First-principles data

formula & case & functional & remark & effective coordination number of K & largest displacement of K from its ideal site [Å] & mean bond length of La [Å] & shortest bond of La [Å] & effective coordination number of La & largest displacement of La from its ideal site [Å] \\
\hline
lanthanum- and potassium-codoped perovskite BaTiO₃, 1 La and 1 K for Ba per 8 formula units & most stable of the configurations tested, unstressed, monoclinic Cm & r2SCAN+rVV10 & not checked against measurements & 11.8 & 0.09 & 2.713 & 2.597 & 11.5 & 0.15 \\